We ran transition-state theory on HSE06-D3(BJ)//r2SCAN+rVV10 on the reaction [C5H13O2Si]* + Ru(PhEt)(Et-chd) → [C5H13O2Si]Ru(PhEt)* + Et-chd (Ru(PhEt)(Et-chd) = (1-ethyl-1,4-cyclohexadiene)(ethylbenzene)ruthenium) at a full inhibitor layer of trimethoxy(propyl)silane (bound by Si(nPr)(OMe)3 + H* → SiC5H13O2* + CH4O; 2.8 per nm²), less one molecule per cell, on a-SiO2 with an OH site density of 4.1 sites/nm² (1.45 nm² cell, gas at 10 Pa) (remark: not checked against measurements; from a constrained structure, not a true saddle; one patch of a glass that a learned potential made; the constraint may raise the top; the products lie above the transition state; the separated products may be too high; the slab has a lower form; with estimated vibrations) and found that its log10(net TOF / s⁻¹) at 150 °C, without competing reactions is -28.8, its log10(net TOF / s⁻¹) at 250 °C, without competing reactions is -23.7 and its log10(net TOF / s⁻¹) at 350 °C, without competing reactions is -20.3.
When the reaction MoCl5 → MoCl4* + Cl* at a full inhibitor layer of HCOOH (bound by HCOOH → CHO2* + ½ H2; 5.6 per nm²) on bare (100) face of TiN (1.78 nm² cell, gas at 10 Pa) is calculated with transition-state theory on r2SCAN+rVV10 (remark: not checked against measurements; a product has no bond to the surface, and might desorb; each molecule is taken to wait as the bound ion; no saddle was found; the adsorbed precursor is ionized, so this holds only at about one per cell; the product can fall back, so it assumes a further step that takes 1 s; the products lie above the transition state; with estimated vibrations), the log10(net TOF / s⁻¹) at 250 °C, without competing reactions is -18.5, the log10(net TOF / s⁻¹) at 400 °C, without competing reactions is -16.8 and the log10(net TOF / s⁻¹) at 550 °C, without competing reactions is -16.5.
When the reaction O-H* + Mo(PhEt)2 → O-Mo(PhEt)(PhEt·H)* (Mo(PhEt)2 = bis(ethylbenzene)molybdenum) at a full inhibitor layer of bis(dimethylamino)dimethylsilane (bound by SiMe2(NMe2)2 + H* → SiC4H12N* + C2H7N; 1.8 per nm²), less one molecule per cell, on a-Al2O3 with an OH site density of 7.2 sites/nm² (1.11 nm² cell, gas at 10 Pa) is calculated with transition-state theory on r2SCAN+rVV10 (remark: not checked against measurements; an unconfirmed saddle; crowded by its periodic images; one patch of a glass that a learned potential made; the product can fall back, so it assumes a further step that takes 1 s; the slab has a lower form; with estimated vibrations), the log10(net TOF / s⁻¹) at 150 °C, without competing reactions is -15.9, the log10(net TOF / s⁻¹) at 250 °C, without competing reactions is -15.5 and the log10(net TOF / s⁻¹) at 350 °C, without competing reactions is -15.6.
When the reaction Ru(chd)(CO)3 → Ru(chd)(CO)2* + CO* (Ru(chd)(CO)3 = tricarbonyl(1,3-cyclohexadiene)ruthenium) at a full inhibitor layer of acetic acid (bound by AcOH → C2H3O2* + ½ H2; 7.6 per nm²), less one molecule per cell, on bare Ru(0001) slab (1.57 nm² cell, gas at 10 Pa) is calculated with transition-state theory on optB88-vdW//r2SCAN+rVV10 (remark: not checked against measurements; from a constrained structure, not a true saddle; the final products' energy is unknown; the inhibitors move aside, over an unknown barrier; with estimated vibrations), the log10(net TOF / s⁻¹) at 150 °C, without competing reactions is -34.8, the log10(net TOF / s⁻¹) at 250 °C, without competing reactions is -28.9 and the log10(net TOF / s⁻¹) at 350 °C, without competing reactions is -24.8.
When the reaction SiHCl3 → SiHCl2* + Cl* on bare Si(100), with buckled dimers (p(2×2)) (1.18 nm² cell, gas at 10 Pa) is calculated with transition-state theory on r2SCAN+rVV10 (remark: this method missed its lab check on sticking probabilities; a lower path may exist), the log10(net TOF / s⁻¹) at 150 °C, without competing reactions is 2.2, the log10(net TOF / s⁻¹) at 250 °C, without competing reactions is 1.8, the log10(net TOF / s⁻¹) at 350 °C, without competing reactions is 1.5 and the log10(net TOF / s⁻¹) at 450 °C, without competing reactions is 1.4.
When the reaction Mo(NtBu)2(NMe2)2 → Mo(NtBu)(NMe2)2* + NtBu* (Mo(NtBu)2(NMe2)2 = bis(tert-butylimido)bis(dimethylamido)molybdenum) at a full inhibitor layer of butanethiol (bound by BuSH → C4H9S* + ½ H2; 5.9 per nm²) on bare Mo(110) slab (1.54 nm² cell, gas at 10 Pa) is calculated with transition-state theory on rev-vdW-DF2//r2SCAN+rVV10 (remark: not checked against measurements; a surface atom is drawn up, over an unknown barrier; from a constrained structure, not a true saddle; the final products' energy is unknown; the top may be a constrained point on the way into the layer; with estimated vibrations), the log10(net TOF / s⁻¹) at 150 °C, without competing reactions is -104.4, the log10(net TOF / s⁻¹) at 250 °C, without competing reactions is -85.7 and the log10(net TOF / s⁻¹) at 350 °C, without competing reactions is -72.9.
We ran transition-state theory on r2SCAN+rVV10 on the reaction [S]* + Ta(NMe2)5 → NMe2* + [S]Ta(NMe2)4 (Ta(NMe2)5 = pentakis(dimethylamido)tantalum) at a full inhibitor layer of butanethiol (bound by BuSH → C4H9* + S* + ½ H2; 2.7 per nm²) on bare W(110) slab (1.48 nm² cell, gas at 10 Pa) (remark: not checked against measurements; with estimated vibrations) and found that its log10(net TOF / s⁻¹) at 150 °C, without competing reactions is -38.2, its log10(net TOF / s⁻¹) at 250 °C, without competing reactions is -30.5 and its log10(net TOF / s⁻¹) at 350 °C, without competing reactions is -25.2.
We ran transition-state theory on optB88-vdW//r2SCAN+rVV10 on the reaction Ru(EtCp)2 → C14H17Ru* + H* (by C-H scission; Ru(EtCp)2 = bis(ethylcyclopentadienyl)ruthenium) at a full inhibitor layer of pyrrole (bound by pyrrole → C4H4N* + ½ H2; 4.0 per nm²), less one molecule per cell, on bare Cu(111) slab (1.48 nm² cell, gas at 10 Pa) (remark: not checked against measurements; assumes that the H is carried off; with estimated vibrations) and found that its log10(net TOF / s⁻¹) at 150 °C, without competing reactions is -6.7, its log10(net TOF / s⁻¹) at 250 °C, without competing reactions is -5.4 and its log10(net TOF / s⁻¹) at 350 °C, without competing reactions is -4.6.
When the reaction Ru(C6H6)(chd) → Ru(C6H6)* + chd (Ru(C6H6)(chd) = (benzene)(1,3-cyclohexadiene)ruthenium) on a-HfO2 with an OH site density of 6.7 sites/nm² (1.19 nm² cell, gas at 10 Pa) is calculated with transition-state theory on optB88-vdW//r2SCAN+rVV10 (remark: r2SCAN+rVV10 missed its lab check on sticking probabilities; a higher saddle may lie on the way; a lower path may exist; a structure isn't fully relaxed; crowded by its periodic images; one patch of a glass that a learned potential made; the saddle covers only part of the step; the saddle may be that of another motion; with estimated vibrations), the log10(net TOF / s⁻¹) at 150 °C, without competing reactions is -20.5, the log10(net TOF / s⁻¹) at 250 °C, without competing reactions is -16.1, the log10(net TOF / s⁻¹) at 350 °C, without competing reactions is -13.8 and the log10(net TOF / s⁻¹) at 450 °C, without competing reactions is -12.2.
When the reaction [C2H3O2]* + MoO2Cl2 → Cl* + [C2H3O2]MoO2Cl at a full inhibitor layer of acetic acid (bound by AcOH + NH2* → C2H3O2* + NH3; 4.3 per nm²), less one molecule per cell, on a-Si3N4 with an areal density of 4.3 per nm² for NH2 and 4.3 per nm² for NH (1.16 nm² cell, gas at 10 Pa) is calculated with transition-state theory on rev-vdW-DF2//r2SCAN+rVV10 (remark: not checked against measurements; from a constrained structure, not a true saddle; its edge-sharing tetrahedra may be unusually reactive; one patch of a glass that a learned potential made; the slab has a lower form; with estimated vibrations), the log10(net TOF / s⁻¹) at 250 °C, without competing reactions is -7.6, the log10(net TOF / s⁻¹) at 400 °C, without competing reactions is -6.0 and the log10(net TOF / s⁻¹) at 550 °C, without competing reactions is -5.0.
We ran transition-state theory on rev-vdW-DF2//r2SCAN+rVV10 on the reaction Ru(EtCp)2 → Ru(EtCp)* + EtCp* (Ru(EtCp)2 = bis(ethylcyclopentadienyl)ruthenium) at a full inhibitor layer of 3-hexyne (bound by hexyne → C6H9* + ½ H2; 3.4 per nm²) on bare Co(0001) slab (1.47 nm² cell, gas at 10 Pa) (remark: not checked against measurements; a surface atom is drawn up, over an unknown barrier; from a constrained structure, not a true saddle; the final products' energy is unknown; with estimated vibrations) and found that its log10(net TOF / s⁻¹) at 150 °C, without competing reactions is -65.4, its log10(net TOF / s⁻¹) at 250 °C, without competing reactions is -53.1 and its log10(net TOF / s⁻¹) at 350 °C, without competing reactions is -44.8.
We ran transition-state theory on rev-vdW-DF2//r2SCAN+rVV10 on the reaction Si-H* + RuCp2 → Si-Ru(C5H5)* + CpH (RuCp2 = bis(cyclopentadienyl)ruthenium) on 4H-SiC(0001), with one H on each top Si atom (0.98 nm² cell, gas at 10 Pa) (remark: this method missed its lab check on sticking probabilities; a higher saddle may lie on the way; on the hexagonally stacked one of this polytype's two terraces) and found that its log10(net TOF / s⁻¹) at 150 °C, without competing reactions is -30.9, its log10(net TOF / s⁻¹) at 250 °C, without competing reactions is -24.9, its log10(net TOF / s⁻¹) at 350 °C, without competing reactions is -20.7 and its log10(net TOF / s⁻¹) at 450 °C, without competing reactions is -17.7.